Calculated properties

Compound & Space group & Case & Method & Remark & Result \\
\hline
Ga2CuBa & Cmcm, No. 63 & (001) surface plane, 10.6 Å thin film & r2SCAN meta-GGA & - & average nearest-neighbour interatomic distance 2.659 Å; slab thickness between the outermost nuclei 8.904 Å; shortest interatomic distance d_min 2.358 Å \\
TaHf2SSe5 & Cm, No. 8 & two-dimensional (2D) nanosheet, 2L & r2SCAN+D3(BJ) & - & average nearest-neighbour interatomic distance 2.584 Å; thickness between the outermost atoms 9.430 Å; mean interlayer d-spacing 6.193 Å \\
Zr3NbCu2 & P4/mmm & (110) surface, 9.3 Å film & r2SCAN meta-GGA & - & average nearest-neighbour interatomic distance 2.688 Å; slab thickness between the outermost nuclei 7.338 Å; shortest interatomic distance d_min 2.604 Å \\
CaLiAs & - & (001)-oriented film, thickness ~8 Å, Cd replacing the outermost Ca atoms & DFT (PBEsol) & - & average nearest-neighbour interatomic distance 2.655 Å; thickness between the outermost atoms 5.501 Å; shortest interatomic distance between a substituted site and the remainder of the film 2.647 Å \\
AlFe2 & I4_1/amd, No. 141 & (001) surface plane, 5.6 Å thin film & DFT (PBEsol) & - & average nearest-neighbour interatomic distance 2.452 Å; slab thickness between the outermost nuclei 3.700 Å; shortest interatomic distance d_min 2.412 Å \\
Dy2AuAl6Si4 & R-3m & (10-11) surface, 3.6 Å film & DFT (PBEsol) & not the ground state & average nearest-neighbour interatomic distance 2.518 Å; slab thickness between the outermost nuclei 5.037 Å; shortest interatomic distance d_min 2.434 Å \\
SnPtMg2 & P4/mmm, No. 123 & (110) surface plane, 8.9 Å thin film & r2SCAN meta-GGA & - & average nearest-neighbour interatomic distance 2.752 Å; slab thickness between the outermost nuclei 7.002 Å; shortest interatomic distance d_min 2.584 Å \\
Pd2IrTe6 & P-31m, No. 162 & (10-10) surface plane, 12.3 Å thin film & r2SCAN meta-GGA & - & average nearest-neighbour interatomic distance 2.623 Å; slab thickness between the outermost nuclei 9.649 Å; shortest interatomic distance d_min 2.601 Å \\
Hf4NO & P21/c & (001) surface, 14.0 Å film & r2SCAN meta-GGA & - & average nearest-neighbour interatomic distance 2.194 Å; slab thickness between the outermost nuclei 12.76 Å; shortest interatomic distance d_min 2.074 Å \\
TiCr2Ag2Se6 & P-31m, No. 162 & (10-10) surface plane, 10.8 Å thin film & DFT (PBEsol) & - & average nearest-neighbour interatomic distance 2.471 Å; slab thickness between the outermost nuclei 9.507 Å; shortest interatomic distance d_min 2.375 Å \\
ditungsten carbide (W2C) & - & (11-20)-oriented film, thickness ~10 Å, V replacing the outermost W atoms & DFT (PBEsol) & - & average nearest-neighbour interatomic distance 2.058 Å; thickness between the outermost atoms 8.793 Å; shortest interatomic distance between a substituted site and the remainder of the film 1.982 Å \\
Al2Ir & Cmcm, No. 63 & (001) surface plane, 23.1 Å thin film & r2SCAN meta-GGA & - & average nearest-neighbour interatomic distance 2.485 Å; slab thickness between the outermost nuclei 20.92 Å; shortest interatomic distance d_min 2.385 Å \\
IrSr2 & Fm-3m, No. 225 & (110) surface plane, 7.6 Å thin film & r2SCAN meta-GGA & - & average nearest-neighbour interatomic distance 3.051 Å; slab thickness between the outermost nuclei 5.157 Å; shortest interatomic distance d_min 2.995 Å \\
PtMnBaO6 & P312, No. 149 & (11-20) surface plane, 5.1 Å thin film & r2SCAN meta-GGA & - & average nearest-neighbour interatomic distance 1.873 Å; slab thickness between the outermost nuclei 4.729 Å; shortest interatomic distance d_min 1.624 Å \\
AlCd2AgSe4 & I-42m, No. 121 & (100) surface plane, 12.0 Å thin film & HSE06 hybrid DFT & - & average nearest-neighbour interatomic distance 2.460 Å; slab thickness between the outermost nuclei 12.42 Å; shortest interatomic distance d_min 2.330 Å \\
Pt5W & R32, No. 155 & (10-10) surface plane, 6.9 Å thin film & DFT (PBEsol) & - & average nearest-neighbour interatomic distance 2.590 Å; slab thickness between the outermost nuclei 5.511 Å; shortest interatomic distance d_min 2.482 Å \\
Al5Ni4Ta & P4/mmm, No. 123 & (101) surface plane, 11.2 Å thin film & r2SCAN meta-GGA & - & average nearest-neighbour interatomic distance 2.462 Å; slab thickness between the outermost nuclei 10.43 Å; shortest interatomic distance d_min 2.350 Å \\
Al5Ni2RhRu2 & P4mm, No. 99 & (110) surface plane, 8.4 Å thin film & r2SCAN meta-GGA & - & average nearest-neighbour interatomic distance 2.480 Å; slab thickness between the outermost nuclei 6.393 Å; shortest interatomic distance d_min 2.361 Å \\
SnAg2BeTe4 & I-42m, No. 121 & (100) surface plane, 12.1 Å thin film & r2SCAN meta-GGA & - & average nearest-neighbour interatomic distance 2.605 Å; slab thickness between the outermost nuclei 12.08 Å; shortest interatomic distance d_min 2.467 Å \\
FrLuS2 & P63/mmc & (11-20) surface, 7.9 Å film & HSE06 hybrid DFT & - & average nearest-neighbour interatomic distance 2.801 Å; slab thickness between the outermost nuclei 7.593 Å; shortest interatomic distance d_min 2.530 Å \\
Sn5Sr & Immm, No. 71 & (010) surface plane, 6.9 Å thin film & r2SCAN meta-GGA & - & average nearest-neighbour interatomic distance 3.024 Å; slab thickness between the outermost nuclei 6.564 Å; shortest interatomic distance d_min 2.914 Å \\
RuOsP4 & P2/m, No. 10 & (110) surface plane, 5.0 Å thin film & r2SCAN meta-GGA & - & average nearest-neighbour interatomic distance 2.263 Å; slab thickness between the outermost nuclei 2.963 Å; shortest interatomic distance d_min 2.192 Å \\
Al4InP4As & R3m, No. 160 & (11-20) surface plane, 4.0 Å thin film & HSE06 hybrid DFT & - & average nearest-neighbour interatomic distance 2.323 Å; slab thickness between the outermost nuclei 2.663 Å; shortest interatomic distance d_min 2.284 Å \\
TbRh2B2C & I4/mmm & (100) surface, 7.5 Å film & DFT (PBEsol) & - & average nearest-neighbour interatomic distance 1.869 Å; slab thickness between the outermost nuclei 5.670 Å; shortest interatomic distance d_min 1.462 Å \\